When Be substituting for Ta in hexagonal NTa (P-6m2, hexagonal) is calculated with RPBE on r2SCAN geometries (remark: not checked against measurements), the defect formation energy of dissolved Be, chemical potentials fixed by bulk Be and bulk Ta is 3.13 eV. We ran r2SCAN on La substituting for Ti in hexagonal C2SiTi3 (P6_3/mmc, hexagonal) (the lowest of the inequivalent sites) (remark: not checked against measurements) and found that its defect formation energy of dissolved La, chemical potentials fixed by bulk La and bulk Ti is 2.78 eV. We ran PBEsol on r2SCAN geometries on Hf substituting for vanadium in hexagonal NV (P-6m2, hexagonal) (remark: not checked against measurements) and found that its defect formation energy of dissolved Hf, chemical potentials fixed by bulk Hf and bulk V is 1.08 eV. We ran RPBE on rescaled r2SCAN geometries on a P interstitial in trigonal Al3Ni2 (P-3m1, trigonal) (most stable site, P taken from P2 gas) (remark: not checked against measurements) and found that its heat of solution without zero-point correction is 0.29 eV and its solution energy including r2SCAN zero-point energy is 0.31 eV. When P trapped at a vacancy in Al (Fm-3m) (P next to 12 Al, including the vacancy's formation, P taken from PH3 with release of H2) is calculated with r2SCAN (remark: not checked against measurements), the heat of solution without zero-point correction is 0.71 eV and the E_sol (with ZPE) is 0.48 eV. When vanadium substituting for Ti in tetragonal Al3Ti (I4/mmm, tetragonal) (rich limits set by the pure elements or spontaneous vacancies, ignoring other compounds) is calculated with optB86b-vdW on r2SCAN geometries (remark: not checked against measurements), the heat of solution of bulk vanadium at the Ti-rich limit is 0.53 eV and the heat of solution of bulk vanadium at the Al-rich limit is -1.08 eV. When a Sc interstitial in cubic NW (Pm-3m, cubic) is calculated with PBEsol on r2SCAN geometries (remark: not checked against measurements), the dissolution energy of Sc, referenced to bulk Sc is -2.81 eV. We ran r2SCAN on a Ti interstitial in hexagonal AlCV2 (P6_3/mmc, hexagonal) (remark: not checked against measurements; it pushes an atom of V off its site) and found that its dissolution energy of Ti, referenced to bulk Ti is 3.58 eV. We ran PBEsol on r2SCAN geometries on W substituting for Ni in cubic Ni3Si (Pm-3m, cubic) (rich limits set by the pure elements or spontaneous vacancies, ignoring other compounds) (remark: not checked against measurements) and found that its heat of solution of bulk tungsten at the Ni-rich limit is 1.87 eV and its heat of solution of bulk tungsten at the Si-rich limit is 1.17 eV. When an Co atom inserted into amorphous TiSi2O6 (charge +3, Fermi level at mid-gap, mean over cells' lowest sites) is calculated with HSE06 on r2SCAN geometries (remark: not checked against measurements; a learned potential made the glass), the E_sol (ref. free Co atom) is -2.32 eV. We ran RPBE on r2SCAN geometries on Bi substituting for Ni in orthorhombic NiSi (Pnma, orthorhombic) (remark: not checked against measurements) and found that its defect formation energy of dissolved Bi, chemical potentials fixed by bulk Bi and bulk Ni is 5.96 eV. When Bi on Al's site in CuAl2 (I4/mcm) is calculated with optB86b-vdW on r2SCAN geometries (remark: not checked against measurements), the defect formation energy of dissolved Bi, chemical potentials fixed by bulk Bi and bulk Al is 1.30 eV.